Q: What does SCAN give for TiInO3 [R3c] (remark: doubtful: it includes the strain energy of another functional's geometry)?
A: The formation energy referenced to the R$\bar{3}$c phases of In$_{2}$O$_{3}$ and Ti$_{2}$O$_{3}$ is 93.96 meV atom⁻¹.